Simulation summary

In3GaSe4 [Pm], sheet, 1 layer
functional: revPBE+D3(BJ)
remark: doubtful
hole eff. mass (directional harmonic avg.): 6.371 m_e